DFT results

- AgCuCd4 in C2/m: HISS density of states within about 0.2 eV of the Fermi level 0.186 states/eV per atom
- V5Cr3 in P4/mmm, [110] axis strained uniaxially by +2%: r2SCAN density of states within about 0.2 eV of the Fermi level 1.081 states/eV per atom, energy relative to the unstrained cell -0.510 meV/atom, uniaxial stress, positive in tension -0.005 GPa